Simulation summary

Task: estimate the DFT (r2SCAN) result for Cu<sub>2</sub>CaS<sub>2</sub> (space group P-3m1, No. 164).
Answer: conduction-band effective mass 0.24 m_e

Q: What does DFT (r2SCAN) give for calcium magnesium metasilicate (space group C2/c, No. 15)?
A: The conduction-band effective mass is 0.49 m_e.